Computed values

We ran GGA-PBEsol on tetragonal Ti2NbN3 (No. 139) and found that its a is 3.024 Å, its lattice constant c is 12.79 Å, its theoretical density is 6.550 g/cm^3, its avg. NN distance rNN is 2.093 Å and its smallest interatomic separation is 2.070 Å.
When MgZnO2 (Pmn21) is calculated with GGA-PBEsol, the a is 3.265 Å, the unit cell dimension b is 5.468 Å, the lattice constant c is 5.532 Å, the theoretical density is 4.091 g/cm^3, the avg. NN distance rNN is 1.946 Å and the Zn–neighbour distance averaged over the 4 closest atoms is 1.978 Å.